Compound; Symmetry; Functional; Remark; Conduction-band effective mass [m₀]
HgCd2SSe2; P3m1; r2SCAN meta-GGA; -; 0.05
ordered Ba0.75Ca0.25Se; Cmmm; SCAN+rVV10; doubtful; 0.42
KIn3F4; Pm; MS0; -; 0.53
ordered Ti2Ni2InSb0.5P0.5; I-4; DFT (PBEsol); -; 0.51
CdIn2SnO6; R-3; r2SCAN meta-GGA; -; 0.20
CdAl4P4Se; R3m; r²SCAN+D3(BJ)-ATM; -; 0.35
SnZnLiNaSe4; Pc; DFT (PBEsol); -; 0.24
Cd2MgAs2; P-3m1; TASK; doubtful; 0.10
K5RbTe2F2; I4/mmm; TASK; -; 0.46
CdLiSeCl; R3m; r2SCAN meta-GGA; -; 0.21
Cu2ZnAl2Se5; Cm; DFT (PBEsol); -; 0.10
Cu2LuLaO2Se2; P4mm; mTASK; -; 0.30
ordered Cs0.5Rb0.5MgCl3; Fm-3m; rev-vdW-DF2; -; 0.35
Hg2BeTe3; Cmc21; r2SCAN meta-GGA; -; 0.07
GaScRb2Br6; R-3; WC; doubtful; 0.96
Mg2Sb2Se3SI2; Cm; DFT-LDA; -; 0.28
Au2SiSe3; Cmc21; SCAN+rVV10; -; 0.32
SnAlNaSe4; I-4; DFT-LDA; -; 0.26
Ba3Pb3Sr2Ta4O18; P-6; r2SCAN meta-GGA; -; 1.11
ordered CaCd0.5Zn1.5Se3; P3m1; DFT (PBEsol); -; 0.13
Al4GaP4N; P1; r2SCAN meta-GGA; doubtful; 0.32
RhZrP; F-43m; mBJ; -; 0.40
Zn2BeSSe2; Imm2; DFT (PBEsol); -; 0.17
Sr3BN3; P4/mmm; r²SCAN+SOC; -; 0.32
B4PAs2Sb; Pmm2; DFT (PBEsol); -; 0.31
CuAu-ordered GaAlN2; P-4m2; DFT (PBEsol); -; 0.25
Ag2SiSeTe2; Cmc21; DFT (PBEsol); doubtful: the gap is so narrow that the bands may be inverted; 0.07
ScRbGeBr6; P312; vdW-DF-cx; doubtful; 4.44
La2NaC3O9F; P-6m2; r2SCAN meta-GGA; doubtful: two programs disagree under PBEsol; 2.89
MgCaSe2; R-3m; DFT (PBEsol); -; 0.41
SrBa3O3; R3m; DFT (PBEsol); doubtful: the gap is so narrow that the bands may be inverted; 0.28
Sn2MgBeP4; I-42m; r2SCAN meta-GGA; -; 0.17